Calculated properties

the reaction CH3NH2* → CH3NH* + H* on Si-terminated ZrSi2(021) (axes c < a < b) by rev-vdW-DF2 (remark: not checked against measurements) → surface reaction energy ΔE, each adsorbate in its own cell -1.11 eV
amorphous InGaZnO4 of low density (5.53 g/cm³), Ga atom (bonded to 4 O; 3.65 Å from the defect) at an O vacancy (charge 0; the missing O was bonded to 3 In and 1 Zn; nearest metals In at 1.7 Å, Zn at 2.0 Å, In at 2.5 Å, In at 2.9 Å and In at 2.9 Å) by HSE06 on r2SCAN geometries (remark: such values missed their lab check; a learned potential made the glass) → C_Q (e²qQ/h) of ⁷¹Ga 13.8 MHz
gas-phase dissociative ionization e⁻ + GaMe3 → GaMe2 + CH3⁺ + 2 e⁻ by B2GP-PLYP-D3(BJ)//ωB97X-D3(BJ) (remark: not checked against measurements) → thermochemical threshold at 0 K 12.95 eV
single Zn atom on freestanding monolayer 1H-MoSe2 with a V_Mo defect, adsorbed state, relaxed by r2SCAN+rVV10 → Bader charge of Zn 0.82 e, Hirshfeld atomic spin moment, Zn 0.05 μ_B, net spin magnetization 2 μ_B, shortest Zn–Se distance d_min 2.47 Å
calcium- and titanium-codoped wurtzite AlN, with 8.33% and 8.33% of cation sites occupied, respectively, (0001) film, biaxial strain ε = 0%, one quasi-random cation arrangement in an Al40Ca4Ti4N48 cell by DFT (PBEsol) (remark: not checked against measurements) → lattice parameter a 3.187 Å, unit-cell edge c 5.020 Å
a-HfO2 (6.7 OH/nm²), reaction Hf(NMe2)4 → HfC8H24N4(H)* (in which the surface's O-H bond parts, with what it took from the surface in brackets; Hf(NMe2)4 = tetrakis(dimethylamido)hafnium) at a full inhibitor layer of pivalic acid (bound by tBuCOOH + OH* → C5H9O2* + H2O; 3.3 per nm²), surface cell area 1.19 nm² by optB88-vdW//r2SCAN+rVV10 (remark: not checked against measurements; an unconfirmed saddle; one patch of a glass that a learned potential made) → transition-state energy relative to the separated reactants 0.90 eV, activation energy from the adsorbed state 1.77 eV, shift of the transition-state energy by the inhibitor, inhibited less uninhibited surface, each at its best site 3.17 eV
bcc W(110) / Rh2Si-terminated MnP-type RhSi(101) junction, layers listed bottom to top, 11:3 commensurate supercell, up to 2.2% strain, close-packed directions misaligned by 4° between successive crystals by PBEsol + spin-orbit coupling + Landauer transport (remark: the same calculation in r2SCAN missed its lab check on sharp joins of pure metals; an idealized interface) → specific resistance (resistance × area) 5.76 fΩ m², electron reflection coefficient R (mean), bottom W side incidence 85.0 %, average reflection probability of electrons arriving from the overlying RhSi 44.1 %, Landauer–Büttiker conductance per unit area 0.1121 ×10¹⁵ S/m²
Ru(C6H6)(chd) adsorbed on Ru(10-11), chd: 1,3-cyclohexadiene by optB88-vdW//rev-vdW-DF2 (remark: the same calculation in rev-vdW-DF2 missed its lab check) → adsorption energy, with more negative values meaning stronger binding -1.88 eV, formation energy with Ru(s), CH4(g) and H2(g) as reference states 11.85 eV
fcc Ir Σ5 (210)[001] symmetric tilt grain boundary with H segregant, interstitial solute, 3.03×10¹⁴ atoms/cm² by PBEsol + spin-orbit coupling + Landauer transport (remark: the same calculation in r2SCAN missed its lab check on pure metals' clean boundaries) → solute-induced increase in specific grain boundary resistance -0.014 fΩ m², specific resistance (resistance × area) 0.484 fΩ m², mean probability of electron backscattering at the interface 48.7 %, Landauer–Büttiker conductance per unit area 1.004 ×10¹⁵ S/m²
HCOOH adsorbed on W(110), with half a layer of O in threefold hollows (2×1), coverage 0.88 per nm², intact by rev-vdW-DF2 (remark: at best metastable, as a reacted form is lower in r2SCAN+rVV10) → shortest C-W bond length between adsorbate and surface 2.18 Å
gas-phase reaction TaBr5 + NH3 → TaBr4(NH2) + HBr by PBE0-D3(BJ) (remark: not checked against measurements; the barrier from the reactants' complex may be much higher) → ΔH‡ (298 K), one step, relative to separated reactants 24.4 kJ mol⁻¹, activation entropy at 298 K and 1 bar for a single step, relative to separated reactants -149 J/(mol K)
(001)-oriented polar orthorhombic Hf0.5Zr0.5O2 (space group Pca2_1) between short-circuited titanium-terminated TiN(111) electrodes, 8 cation planes thick, ordered alloy, rock-salt TiN strained to fit the film, abrupt single-domain model, polarization counted from cubic fluorite, with 1/6 O added for each outermost cation at its top interface, polarized toward the top interface, planes counted from the interface that the polarization points away from by r2SCAN+rVV10 (remark: not checked against measurements) → average cation charge from Bader analysis in cation layer 7 2.54 e, average cation charge from Bader analysis in cation layer 8 1.96 e
N/Ti-terminated TiN(100) with adsorbed NH2N by rev-vdW-DF2 → net atoms-in-molecules (AIM) charge of the adsorbate -0.78 e, adsorption-induced work function change at a coverage of one adsorbate per 1.07 nm² 0.12 eV, maximum harmonic vibrational wavenumber of the adsorbate 3305 cm^-1
cleavage of the Si–N bond by aqueous HF2⁻ in the Si(OH)3-N(CH3)2 cluster model of SiCN, associative pathway, 3 additional explicit waters, etchant concentration 1 mol/L by ωB97M-V/C-PCM//B3LYP-D4 (remark: this method missed its lab check; the change with temperature is unreliable; ωB97M-V's Si-N barriers are far below those from measured etch rates) → log10 of the reaction rate per bond in 1/s from the Eyring equation at 80 °C with 1 M etchant 7.9
Mg_Si in CoSi2(111) (Si termination, depth 6.1 Å) by BEEF-vdW on rescaled rev-vdW-DF2 geometries (remark: the same calculation in rev-vdW-DF2 missed its lab check on pure metals; the thin clean slab is slightly more stable with its upper planes slid) → substitutional energy of Mg at the Si site (μ_Mg and μ_Si from the pure solids) 1.21 eV
Na2In (C222_1, #20), structure optimized with r2SCAN, axes chosen so that b > c > a by r2SCAN + spin-orbit coupling + Boltzmann transport with a constant relaxation time (remark: the same calculation in r2SCAN missed its lab check on Hall coefficients for a constant mean free path; its Fermi surface is small, so slight doping could change this greatly) → normal Hall coefficient at 295 K (low field along a, negative for n-type conduction) -184 ×10⁻¹⁰ m³/C, ordinary low-field Hall coefficient R_H for B ∥ b at 295 K (negative for electrons) -372 ×10⁻¹⁰ m³/C, normal Hall coefficient at 295 K in a weak magnetic field parallel to c (negative for n-type conduction) -529 ×10⁻¹⁰ m³/C, low-field ordinary Hall constant at 295 K, averaged over field directions (positive if hole-like) -361 ×10⁻¹⁰ m³/C